Computed values

Within DFT (r2SCAN), Ti₄AlSi₇ (space group No. 119) is found to have a calculated energy band gap of 0.00 eV.
La₂Al₇ (space group No. 12) was studied in DFT (r2SCAN), where its volume equals 21.3 Å^3/atom.